{"formula": "strontium copper zinc germanide SrCuZnGe₂", "sg": "I4̄m2", "case": "+0.75% biaxial strain in the (001) plane", "xc": "PBEsol", "remark": "doubtful", "strain component in the direction normal to (001) [%]": -0.482}
{"formula": "ordered In₀.₂Ga₀.₈As₀.₄Sb₀.₆", "sg": "I4̄m2", "case": "+0.8% biaxial strain in the (001) plane", "xc": "PBEsol", "strain component in the direction normal to (001) [%]": -0.778}
{"formula": "SnCsBrI₂ perovskite", "sg": "P4/mmm", "case": "-0.75% biaxial strain in the (001) plane", "xc": "r²SCAN", "strain component in the direction normal to (001) [%]": 0.226}
{"formula": "CuInGeSe4", "sg": "I-4", "case": "-1% biaxial strain in the (001) plane", "xc": "r²SCAN", "strain component in the direction normal to (001) [%]": 1.099}
{"formula": "zirconium niobium nitride ZrNbN₂", "sg": "P4/mmm", "case": "+3.6% biaxial strain in the (001) plane", "xc": "PBE", "strain component in the direction normal to (001) [%]": -1.452}
{"formula": "ordered W₀.₇₅Mo₀.₂₅O₃", "sg": "P4mm", "case": "+1.5% biaxial strain in the (001) plane", "xc": "PBEsol", "strain component in the direction normal to (001) [%]": -1.159}
{"formula": "Ruddlesden-Popper ZrBa₂S₄", "case": "-0.5% biaxial strain in the (001) plane", "xc": "PBEsol", "strain component in the direction normal to (001) [%]": 0.272}
{"formula": "FePtNi6", "sg": "P4/mmm", "case": "+4.5% biaxial strain in the (001) plane", "xc": "PBEsol", "strain component in the direction normal to (001) [%]": -5.794}
{"formula": "ordered Sn₀.₅Ge₀.₂₅Si₀.₂₅", "sg": "P4̄m2", "case": "-1% biaxial strain in the (001) plane", "xc": "PBEsol", "strain component in the direction normal to (001) [%]": 0.916}
{"formula": "LiAg3", "sg": "I4/mmm", "case": "+0.5% biaxial strain in the (001) plane", "xc": "PBEsol", "strain component in the direction normal to (001) [%]": -0.647}
{"formula": "HfZrTiGeO8", "sg": "I-4", "case": "+2% biaxial strain in the (001) plane", "xc": "PBE", "strain component in the direction normal to (001) [%]": -1.552}
{"formula": "manganese oxide MnO", "sg": "I4̄m2", "case": "-0.75% biaxial strain in the (001) plane", "xc": "LDA", "strain component in the direction normal to (001) [%]": 1.213}
{"formula": "ordered In₀.₂₅Sc₀.₅Al₀.₂₅N", "sg": "P4̄m2", "case": "-0.75% biaxial strain in the (001) plane", "xc": "PBEsol", "strain component in the direction normal to (001) [%]": 1.188}
{"formula": "Ruddlesden-Popper Ba2SnO4", "sg": "I4/mmm", "case": "+1.5% biaxial strain in the (001) plane", "xc": "PBEsol", "strain component in the direction normal to (001) [%]": -1.008}
{"formula": "PdAs2", "sg": "I4/mmm", "case": "+2.4% biaxial strain in the (001) plane", "xc": "PBE+D3(BJ)", "strain component in the direction normal to (001) [%]": -2.741}
{"formula": "ordered Cd₀.₅Zn₀.₅S", "sg": "P4̄m2", "case": "+0.75% biaxial strain in the (001) plane", "xc": "PBEsol", "strain component in the direction normal to (001) [%]": -1.015}